Computed values

r²SCAN run on amorphous mixed oxide of indium, gallium and zinc in the atomic proportions 2:2:1, interstitial H (charge +1) (remark: not checked against measurements; a learned potential made the glass; with the core hole its sign may differ; some sites include a lasting rearrangement of the glass) finished: scatter (1σ) of the initial-state O 1s binding-energy shift (among 33 sites, each averaged over the O other than a hydroxyl's within 4 Å of the defect, relative to the same atoms without it) = 0.07 eV
optB88-vdW//rev-vdW-DF2 run on the reaction AlI* → Al* + I* on Al/Cu-terminated θ-CuAl2(101) (remark: the same calculation in rev-vdW-DF2 missed its lab check) finished: activation barrier from the adsorbed reactant = 0.24 eV, energy of the transition state relative to the gas-phase reactant = -1.67 eV
LC-ωPBE-D3(BJ)/SMD//B3LYP-D4 run on the aqueous cleavage of the Si-O bond of Si(OSi(OH)3)F2-OSi(OH)3 (a cluster model of SiO2) by water (helped by H3PO4), 3 further explicit waters, etchant at 1 mol/L, associative path (remark: this method missed its lab check) finished: Gibbs energy of the reactant complex relative to the separated reactants (25 °C) = -2.4 kJ/mol, Gibbs energy of the first transition state relative to the separated reactants (Si-O forms, 25 °C) = 36.3 kJ/mol, Gibbs energy of the first intermediate relative to the separated reactants (adduct, 25 °C) = 30.1 kJ/mol, Gibbs energy of the second transition state relative to the separated reactants (H transfer, 25 °C) = 47.0 kJ/mol, Gibbs energy of the second intermediate relative to the separated reactants (adduct, 25 °C) = 31.6 kJ/mol, Gibbs energy of the third intermediate relative to the separated reactants (adduct, 25 °C) = 34.1 kJ/mol
r²SCAN run on Mn substituting for Si at the coincidence interface of Si-terminated CoSi2(111) with N-terminated WC-type TaN(0001), one solute atom per 0.86 nm², matched at 7:12 surface cells, rotated by 10.9°, TaN strained by -2.2% and -2.2% (remark: this method missed its lab check; an idealized interface, with no sites tried inside the TaN; a lower structure may exist; the clean interface may be only metastable; the conductor would break within itself first; the fracture surfaces are metastable) finished: Rice-Wang change in the work of separation per solute atom (negative if embrittling) (solute on the TaN fracture surface) = -0.21 eV, change in the work of separation per area (solute on the TaN fracture surface) = -0.04 J/m²
GGA-PBEsol run on Ru at the Σ9 (221)[1-10] symmetric tilt grain boundary in fcc Rh, one solute atom per 0.87 nm² (remark: only its sign in r2SCAN was checked against measurements) finished: Rice-Wang change in the work of separation per solute atom (negative if embrittling) (solute at its most stable site on either fracture surface) = -0.05 eV
HSE run on MgZnSe2 (P-4m2), As on Mg's site, an ordered alloy finished: distance from the As atom to its nearest neighbour, Se (charge +2) = 2.48 Å, displacement of the As atom from the lattice site (charge +2) = 0.01 Å, distance from the As atom to its nearest neighbour, Se (charge 0) = 2.53 Å, displacement of the As atom from the lattice site (charge 0) = 0.67 Å, distance from the As atom to its nearest neighbour, Se (charge -1) = 2.54 Å, displacement of the As atom from the lattice site (charge -1) = 0.89 Å
r²SCAN on r²SCAN+rVV10 geometries run on clean Ir(111), C atom (in C7H9; bonded to 3 H and C) of the adsorbed product of the step Ru(EtCp)2 → Ru(EtCp)* + EtCp*, adsorbed at an areal density of 0.98/nm² (remark: the product may have lower forms) finished: Bader charge of C (ground state) = -0.02 e, Bader charge of C (with the core hole, counting its charge) = -1.12 e, adsorbate's gain of Bader electrons with the core hole (which overstates the charge transfer) = 0.66
HSE06 on r²SCAN geometries run on amorphous In-Ga-Zn oxide (In:Ga:Zn = 2:3:1), O atom (bonded to 1 In, 1 Ga and 1 Zn; 2.92 Å from the defect) at an O vacancy holding one H (charge -1; as H on metal; the missing O was bonded to 1 In, 1 Ga and 2 Zn; nearest metals Zn at 1.8 Å, Zn at 1.9 Å, Ga at 2.1 Å, In at 2.4 Å and In at 3.4 Å) (remark: such values missed their lab check; a learned potential made the glass; metals trap two of the electrons, and in HSE06 such forms are almost never as stable as charge +1) finished: quadrupole coupling C_Q of ¹⁷O = 4.58 MHz
r²SCAN run on InGaZnO4 (amorphous, low density, 5.24 g/cm³), Zn atom (bonded to 4 O; 2.52 Å from the defect) at interstitial H (charge +1; as a hydroxyl; nearest metals Zn at 2.5 Å, In at 2.7 Å, Zn at 3.0 Å, Zn at 3.1 Å and Ga at 3.4 Å) (remark: such values missed their lab check; a learned potential made the glass; includes a lasting rearrangement of the glass) finished: quadrupole coupling C_Q of ⁶⁷Zn = 19.2 MHz, field-gradient asymmetry η = 0.82
rev-vdW-DF2 run on reaction Si3H8* → SiH3SiH2* + SiH3* on Si-terminated IrSi(011) (axes b < a < c) precovered with 5.1 F per nm², A = 1.57 nm² (remark: this method missed its lab check on clean surfaces' barriers; a bond is so stretched that an adsorbate may be little more than its pieces; the surface itself rearranges; only an estimate, as no saddle converged; further bonds break past the saddle) finished: reverse activation barrier from the separately adsorbed products = 3.02 eV
r²SCAN+rVV10 run on a shorted capacitor of polar (Pca21) Hf0.5Zr0.5O2 (001) between Mo(110) electrodes, 8 cation planes thick, ordered alloy, bcc Mo strained to fit the film, abrupt single-domain model, polarization counted from cubic fluorite, with Ti in place of all the outermost cations at its top interface, at the bottom electrode (remark: this method missed its lab check; includes any change in the interface's bonding) finished: change in the electron barrier on polarization switching (pointing away from the electrode minus toward it) = 0.06 eV, effective screening length = 0.004 Å
PBEsol on HSE06 geometries run on SiO2/Si3N4, N dangling bond (backed by two Si) with added H (charge +1; spin moment 1 μB; 6.4 Å into the amorphous Si3N4 from the interface; nearest its centre are H at 0.5 Å, N at 0.5 Å and Si at 2.0 Å) in a stack (remark: atoms' shifts narrowly missed their lab check; one small model of the interface) finished: initial-state Si 2p binding-energy shift caused by the defect (one atom 3.0 Å from the defect's centre, the lower in value of 2 sorts there) = 0.47 eV, initial-state Si 2p binding-energy shift caused by the defect (one atom 3.0 Å from the defect's centre, the higher in value of 2 sorts there) = 0.64 eV, initial-state N 1s binding-energy shift caused by the defect (one atom 3.0 Å from the defect's centre) = 0.56 eV, initial-state N 1s binding-energy shift caused by the defect (one atom 3.2 Å from the defect's centre, the lower in value of 2 sorts there) = 0.40 eV, initial-state N 1s binding-energy shift caused by the defect (mean over 3 atoms 3.2 Å from the defect's centre, the higher in value of 2 sorts there) = 0.55 eV, initial-state N 1s binding-energy shift caused by the defect (one atom 3.3 Å from the defect's centre) = 0.40 eV